Computed values

Task: estimate the DFT (PBE) result for HfZrN2 (P3m1) (remark: doubtful: it includes the strain energy of another functional's geometry).
Answer: E − E(P-6m2 order, 25% unlike pairs) -0.070 meV atom⁻¹